Calculated properties

formula & space group & functional & transverse acoustic velocity vT in polycrystalline form [km/s] & Debye temperature derived from elastic moduli [K] \\
\hline
Sr2SnO2Se2 & #12 & GGA-PBEsol & 2.241 & 269.5 \\